First-principles data

| Formula | Space group | Functional | Binding energy of the lowest zero-momentum exciton [eV] |
|---|---|---|---|
| NaAg2AlF6 | Fm-3m, No. 225 | HSE06+BSE | 2.153 |